Calculations on SnGeSi14 (R3) with PBEsol yield an enthalpy of formation of 0.14 eV per atom.
Measurements on Mn (I-43m) find a work function of 3.76 eV (photoelectric). With PBE, we obtain for the (110) surface of Mn (No. 225) (12.4 Å thick film) (remark: doubtful) a vacuum work function of 4.36 eV.
With PBEsol, we obtain for Cd at the In position (site 2 of 2) in Ag$_3$Cu$_3$In$_2$ (No. 25) (doped with 25% cadmium) a near-Fermi-level density of states (DOS, window half-width ≈ 0.4 eV) of 0.297 states/eV per atom.
Calculations on CoNi$_4$Al$_3$Si$_2$ (No. 38) with LDA yield a total magnetic moment per atom of 0.00 Bohr magnetons per atom.
In the lab, Li2CO3 (C2/c) shows a formation enthalpy of -1215.9 kJ/mol (298 K). Calculations on zabuyelite (Li2CO3) (C2/c) with PBEsol yield an enthalpy of formation of -1.98 eV per atom.
Calculations on neutral antisite Ti on the Sr sublattice (20-fold site) in NaSr$_2$LaTi$_4$O$_{12}$ (No. 111) (40-site supercell) with r²SCAN (remark: doubtful: the moment doesn't fit the electron count, so bands are partly filled on this k-mesh) yield a net spin magnetic moment per cell of 1.822 μ_B and a maximum site-projected spin moment of 0.661 μ_B.
With PBE+D3, we obtain for Br at the S position (site 2 of 2) in AlPS$_4$ (No. 16) (1 out of 16) (remark: doubtful: it includes the strain energy of another functional's geometry) an energy of substitution of 0.19 eV.
Calculations on a neutral Se-on-S antisite (site 1 of 3) in Cd4S3Se (P3m1) (32-atom cell) with r²SCAN yield an average outward relaxation of the first-neighbor shell around the defect of 0.077 Å and a largest atomic shift in the host crystal of 0.097 Å.
Calculations on Na3LiH8O4Cl4 (C2/m) with r²SCAN yield a m$_e$* of 0.46 m₀.
Calculations on a MgCuO3(0001) slab (No. 148) (film 9.1 angstroms in thickness) with r²SCAN yield a total magnetic moment per atom of 0.20 Bohr magnetons per atom.
Calculations on In4Ga3P6As (Cm) with PBE+D3 yield a calculated maximum gap around the Fermi energy of 0.772 eV and a calculated HOMO-LUMO energy gap ΔE$_{HL}$ of 0.772 eV.
With HSE06, we obtain for W$_2$Se$_3$Te (No. 11) a calculated E$_g$ of 1.15 eV.